Ni-site Si in the Σ5 (210)/[001] symmetric tilt GB of NiAl with the CsCl structure, 1.36 solute atoms per nm²; DFT (PBEsol) (remark: not checked against measurements); segregation energy from the same sort of site in bulk NiAl (negative if bound) (most stable site): -1.29 eV